Calculated properties

formula, system, theory, remark, electron energy at the peak of the ionisation cross section [eV]
gaseous iPr, name: isopropyl radical, binary-encounter-Bethe (BEB) theory on G0W0 levels//ωB97X-D3(BJ), not checked against measurements, 72
gaseous BCl2(iPr-amd), "name: dichloro(N,N'-diisopropylacetamidinato)borane", binary-encounter-Bethe (BEB) theory on G0W0 levels//ωB97X-D3(BJ), not checked against measurements, 72
gaseous AlH2(SMe), name: dihydrido(methanethiolato)aluminium, binary-encounter-Bethe (BEB) theory on G0W0 levels//ωB97X-D3(BJ), not checked against measurements, 60
gaseous AlH(nPr), name: hydrido(propyl)aluminium, binary-encounter-Bethe (BEB) theory on G0W0 levels//ωB97X-D3(BJ), not checked against measurements, 64
gaseous GaH2(OtBu), name: (tert-butoxo)dihydridogallium, binary-encounter-Bethe (BEB) theory on G0W0 levels//ωB97X-D3(BJ), not checked against measurements, 76
gaseous InBr3(PMe3), name: tribromo(trimethylphosphine)indium, binary-encounter-Bethe (BEB) theory on G0W0 levels//ωB97X-D3(BJ), not checked against measurements, 65
gaseous Si(NMe2)3(OMe), name: tris(dimethylamino)(methoxy)silane, binary-encounter-Bethe (BEB) theory on G0W0 levels//ωB97X-D3(BJ), not checked against measurements, 74